Q: What does PET-OMat-S (machine-learned potential) give for Sc2AgGa3 (Pmm2) (at 12 GPa)?
A: The V/N is 16.4 Å³ per atom.

Task: estimate the DFT-PBEsol result for CoMnSrP$_{2}$ (I-4m2).
Answer: D(E) averaged from about 0.2 eV below to about 0.2 eV above E$_{F}$ 0.500 states/eV per atom, Hill-averaged shear modulus G$_{H}$ 62.85 GPa, isotropic Young's modulus in the Voigt–Reuss–Hill (VRH) scheme 154.7 GPa, elastic stiffness constant C$_{11}$ 233.7 GPa, elastic stiffness constant C$_{12}$ 70.08 GPa and elastic stiffness constant C$_{13}$ 63.42 GPa

Task: estimate the revM06 result for CsLaTl₂I₆ (R3, no. 146) (remark: doubtful: it relaxed to a cell whose proportions differ from the given one's by over 8%).
Answer: computed energy band gap 5.50 eV

Q: What does PBEsol+DMFT give for Fe3PdC (Pm-3m)?
A: The long-time d-shell moment in the paramagnet (maximum over sites) is 1.857 μ_B, the largest equal-time local magnetic moment of any d shell is 2.389 μ_B and the quasiparticle mass enhancement factor m*/m$_{b}$ is 3.982.

Task: estimate the PET-MAD-S 1.6+D3(BJ) (machine-learned potential) result for CsPbSb (P63mc).
Answer: lowest zone-center optical phonon frequency (negative if imaginary) 29.67 cm⁻¹, isotropic average of the lattice thermal conductivity tensor at 300 K 1.253 W m-1 K-1, lattice contribution to the thermal conductivity normal to the c axis at 300 K 1.231 W m-1 K-1, c-axis lattice thermal conductivity at 300 K 1.297 W m-1 K-1 and Tr(κ$_{L}$)/3 at 300 K with zero isotopic mass variance 1.254 W m-1 K-1

Task: estimate the AM05 result for Ni$_{6}$Pt$_{2}$Fe$_{2}$CuMn (I4mm).
Answer: total magnetic moment per atom 1.06 μ_B/atom

Task: estimate the DFT (LDA) result for SrBa$_{2}$SeO$_{6}$ (R-3) (at the lattice parameters of Ba$_{2}$SrTeO$_{6}$).
Answer: computed energy band gap 2.27 eV

Q: What does PBEsol on HSE06 bands with spin–orbit coupling give for zinc oxide (R3m)?
A: The electron mobility (directional average, 300 K) is 368.1 cm2/V·s, the electron mobility (∥ c, 300 K) is 359.0 cm2/V·s and the electron mobility along the stress direction at 300 K is 359.0 cm2/V·s.
In the lab, ZnO (adamantine, P63mc) shows an electron mobility of 200 cm²/(V s) (300 K, Hall mobility). In the lab, ZnO (hexagonal, P63mc) shows an electron mobility of 167 cm²/(V s) (single crystal, 9.3e+16 carriers per cm³, along c, Hall mobility, hydrothermal, n-type).

Task: estimate the DFT-PBEsol result for GeSi$_{5}$C$_{6}$ (P3m1).
Answer: computed energy band gap 1.59 eV

Q: What does DFT-PBEsol give for LiMoTa$_{2}$ (P4/mmm)?
A: The D(E) averaged from about 0.2 eV below to about 0.2 eV above E$_{F}$ is 0.798 states/eV per atom, the average electron speed at the Fermi level is 3.734 10⁵ m/s, the Hill-averaged shear modulus G$_{H}$ is 63.76 GPa, the isotropic Young's modulus in the Voigt–Reuss–Hill (VRH) scheme is 167.6 GPa, the elastic stiffness constant C$_{11}$ is 272.1 GPa and the elastic stiffness constant C$_{12}$ is 125.9 GPa.

Q: What does SCAN give for NiFe$_{2}$W (P4/mmm) (under an applied pressure of 2.5 GPa)?
A: The total magnetic moment per atom is 0.49 μ_B/atom.

Q: What does DFT-r2SCAN give for SrZnSi2N4 (I-4)?
A: The electron effective mass m* is 0.34 m0.

Q: What does DFT (LDA) give for SnLi$_{2}$Na$_{2}$O$_{4}$ (C2/m)?
A: The formation energy is -2.05 eV/atom.

Q: What does DFT-r2SCAN give for Ga$_{6}$Ba (P4/mmm)?
A: The D(E) averaged from about 0.2 eV below to about 0.2 eV above E$_{F}$ is 0.382 states/eV per atom.

Task: estimate the rVV10 result for Mg2Al2S2Se3 (P-3m1) (-4.5% uniaxial strain along [1-100]).
Answer: V/N 22.2 Å³ per atom

Q: What does DFT-HSE06 give for Pb4SSe2Te (P4/mmm) (-0.5% biaxial strain in the (001) plane)?
A: The computed E$_{g}$^dir is 0.515 eV.

Q: What does SCAN0 give for NbScSr$_{2}$O$_{6}$ (C2/m) (+2.4% shear, axes [001] and [010])?
A: The computed energy band gap is 5.62 eV.

Task: estimate the DFT-HSE06 result for TiInF$_{5}$ (Imm2).
Answer: computed energy band gap 2.37 eV

Task: estimate the DFT-r2SCAN result for VTiSi (P4/nmm) (uniaxial [100] strain of +2%, laterally clamped).
Answer: D(E) averaged from about 0.2 eV below to about 0.2 eV above E$_{F}$ 0.529 states/eV per atom, energy relative to the unstrained structure 3.287 meV/atom and applied uniaxial stress (σ > 0 for tension) 3.511 GPa

Q: What does DFT-PBEsol give for W2IrCo (P4/mmm)?
A: The incompressibility is 332 GPa.

Task: estimate the MS2 result for Mg$_{2}$CaNP (P4/mmm).
Answer: hole effective mass (harmonic mean over directions) 0.136 m0

Q: What does PBEsol0 give for CdMgTe$_{2}$ (P-4m2) (under biaxial strain of -1.5% in the (001) plane)?
A: The computed energy band gap is 2.84 eV.

Q: What does MS2 give for KIrTe2 (P-3m1)?
A: The computed E$_{g}$^dir is 1.305 eV.

Task: estimate the BLYP result for In$_{4}$Sr$_{3}$O$_{9}$ (R3).
Answer: electron effective mass m* 0.29 m0

Task: estimate the PET-OMat-S (machine-learned potential) result for Ag2In (Fd-3m).
Answer: formation energy -0.01 eV/atom

Task: estimate the DFT-PBEsol result for Cu$_{4}$PdZn$_{3}$ (Im-3m).
Answer: incompressibility 149 GPa

Q: What does DFT-PBEsol give for MoGe (P2$_{1}$3)?
A: The V/N is 15.1 Å³ per atom.

Q: What does DFT-PBEsol give for GaPtSc (P-62m)?
A: The lowest zone-center optical phonon frequency (negative if imaginary) is 90.03 cm⁻¹.

Q: What does PBEsol+D3 give for AlInAu$_{2}$S$_{2}$Se$_{2}$ (C2) (remark: doubtful: it includes the strain energy of another functional's geometry)?
A: The formation energy is -0.38 eV/atom.

Q: What does DFT-PBEsol give for HgMgTe$_{2}$ (I-42d)?
A: The V/N is 33.9 Å³ per atom.

Q: What does PET-MAD-S 1.6+D3(BJ) (machine-learned potential) give for Ga$_{2}$In$_{2}$YN$_{5}$ (Imm2)?
A: The lowest zone-center optical phonon frequency (negative if imaginary) is 76.89 cm⁻¹, the isotropic average of the lattice thermal conductivity tensor at 300 K is 40.65 W m-1 K-1 and the Tr(κ$_{L}$)/3 at 300 K with zero isotopic mass variance is 41.84 W m-1 K-1.

Task: estimate the DFT-PBEsol result for Pt$_{2}$CaBP (I4mm).
Answer: formation energy -0.68 eV/atom